the (CH$_3$)$_3$CNH$_2$/Rh(111) adsorption system was studied in rev-vdW-DF2 (remark: this method missed its lab check on binding energies), where its harmonic free energy of adsorption at 10 Pa (200 °C) equals -0.14 eV, its harmonic free energy of adsorption at 10 Pa (300 °C) equals 0.12 eV and its harmonic free energy of adsorption at 10 Pa (400 °C) equals 0.37 eV.

Within rev-vdW-DF2, the SiCl$_2$(CH$_3$)$_2$/Ir(111) adsorption system (remark: this method missed its lab check on binding energies) is found to have a harmonic free energy of adsorption at 10 Pa (200 °C) of 0.64 eV, a harmonic free energy of adsorption at 10 Pa (300 °C) of 0.88 eV and a harmonic free energy of adsorption at 10 Pa (400 °C) of 1.12 eV.

Within RPBE//rev-vdW-DF2, NO adsorbed on Si-terminated t-MoSi$_2$(112) (remark: the same calculation in rev-vdW-DF2 missed its lab check on binding energies; the surface itself rearranges) is found to have a harmonic free energy of adsorption at 10 Pa (200 °C) of -0.46 eV, a harmonic free energy of adsorption at 10 Pa (300 °C) of -0.20 eV and a harmonic free energy of adsorption at 10 Pa (400 °C) of 0.06 eV.

Within optB88-vdW//rev-vdW-DF2, cyclic C(CCH)CHCHCHCHCH adsorbed on the Mo(110) surface (remark: the same calculation in rev-vdW-DF2 missed its lab check on binding energies) is found to have a harmonic free energy of adsorption at 10 Pa (200 °C) of -3.79 eV, a harmonic free energy of adsorption at 10 Pa (300 °C) of -3.48 eV and a harmonic free energy of adsorption at 10 Pa (400 °C) of -3.17 eV.

Ru(Me-amd)2(CO)2 adsorbed on Ru(10-15) (Me-amd: N,N'-dimethylacetamidinate) was studied in optB88-vdW//rev-vdW-DF2 (remark: the same calculation in rev-vdW-DF2 missed its lab check on binding energies; some starts fell apart, so it may be short-lived), where its harmonic free energy of adsorption at 10 Pa (200 °C) equals -3.51 eV, its harmonic free energy of adsorption at 10 Pa (300 °C) equals -3.08 eV and its harmonic free energy of adsorption at 10 Pa (400 °C) equals -2.65 eV.

CH$_3$Cl(ads) on TaSi$_2$(10-12) with Si termination was studied in r2SCAN+rVV10//rev-vdW-DF2 (remark: the same calculation in rev-vdW-DF2 missed its lab check on binding energies), where its harmonic free energy of adsorption at 10 Pa (200 °C) equals 0.72 eV, its harmonic free energy of adsorption at 10 Pa (300 °C) equals 0.94 eV and its harmonic free energy of adsorption at 10 Pa (400 °C) equals 1.16 eV.

Within optB88-vdW//rev-vdW-DF2, adsorbed SiBrI$_3$ on Si-terminated C54-TiSi$_2$(111) (remark: the same calculation in rev-vdW-DF2 missed its lab check on binding energies) is found to have a harmonic free energy of adsorption at 10 Pa (200 °C) of 0.52 eV, a harmonic free energy of adsorption at 10 Pa (300 °C) of 0.79 eV and a harmonic free energy of adsorption at 10 Pa (400 °C) of 1.06 eV.

Within r2SCAN+rVV10//rev-vdW-DF2, SiH2F2 adsorbed on Ni-terminated δ-Ni2Si(100) (axes b < a < c) (remark: the same calculation in rev-vdW-DF2 missed its lab check on binding energies) is found to have a harmonic free energy of adsorption at 10 Pa (200 °C) of -0.91 eV, a harmonic free energy of adsorption at 10 Pa (300 °C) of -0.66 eV and a harmonic free energy of adsorption at 10 Pa (400 °C) of -0.41 eV.

SiH$_3$Cl adsorbed on Ru/Si-terminated CsCl-type RuSi(110) was studied in rev-vdW-DF2 (remark: this method missed its lab check on binding energies; some starts fell apart, so it may be short-lived), where its harmonic free energy of adsorption at 10 Pa (200 °C) equals -0.48 eV, its harmonic free energy of adsorption at 10 Pa (300 °C) equals -0.23 eV and its harmonic free energy of adsorption at 10 Pa (400 °C) equals 0.01 eV.

Within rev-vdW-DF2, CO adsorbed on the Al-terminated (110) surface of γ-TiAl (remark: this method missed its lab check on binding energies) is found to have a harmonic free energy of adsorption at 10 Pa (200 °C) of -0.40 eV, a harmonic free energy of adsorption at 10 Pa (300 °C) of -0.15 eV and a harmonic free energy of adsorption at 10 Pa (400 °C) of 0.09 eV.

AlH$_2$F/IrAl(110) with mixed Al/Ir termination was studied in r2SCAN+rVV10//rev-vdW-DF2 (remark: the same calculation in rev-vdW-DF2 missed its lab check on binding energies; a bond is so stretched that an adsorbate may be little more than its pieces), where its harmonic free energy of adsorption at 10 Pa (200 °C) equals -2.91 eV, its harmonic free energy of adsorption at 10 Pa (300 °C) equals -2.66 eV and its harmonic free energy of adsorption at 10 Pa (400 °C) equals -2.42 eV.

Within rev-vdW-DF2, Hacac adsorbed on Si-terminated MnP-type RhSi(011) (axes b < a < c) (Hacac: acetylacetone (enol)) (remark: this method missed its lab check on binding energies) is found to have a harmonic free energy of adsorption at 10 Pa (200 °C) of 0.01 eV, a harmonic free energy of adsorption at 10 Pa (300 °C) of 0.30 eV and a harmonic free energy of adsorption at 10 Pa (400 °C) of 0.59 eV.